r2SCAN+rVV10 run on amorphous HfO2 with 6.7 OH/nm², reaction C6H9* + H2O → BuCCH + OH* at a full inhibitor layer of 1-hexyne (bound by BuCCH + OH* → C6H9* + H2O; 5.0 per nm²), simulation cell cross-section 1.19 nm² (remark: one patch of a glass that a learned potential made; other bonds change too; the reference surface relaxed to a lower form) finished: length of the new O-Hf bond in the product = 2.00 Å